DFT results

According to r²SCAN+rVV10, the band of the twist of SiH2 bonded to Cl and Si (one mode per cell) at the reacting site after the step SiH2Cl2(g) → SiH2Cl* + Cl* (at an adatom and the nearest rest atom (bare Si and bare Si)) on clean Si(111)-2×2 with adatoms (1.5 nm² cell) (remark: not checked against measurements; this method's intensities are noisy on Si and Ge, and weak ones by twofold or more; the product may have lower forms) has an infrared intensity I⊥ (per cell, field perpendicular to the surface plane) of 0.0 km/mol.
At the DFT-PBEsol level, the band of the antisymmetric deformation of CH3 bonded to N (the higher in wavenumber of 2 such; 3 modes per cell) at the reacting site after the step O-Hf(C5H5)(NMe2)2* → O-HfH(C5H5)(NMe2)* + MeN=CH2 (earlier: HfCp(NMe2)3 binds at O-H and loses NMe2 as HNMe2) on α-cristobalite SiO₂(101) slab bearing 4.9 single silanols (≡Si-OH) per square nanometer of surface (1.6 nm² cell) (remark: not checked against measurements; the product may have lower forms) shows an infrared intensity I⊥ (per cell, field perpendicular to the surface plane) of 11 km/mol.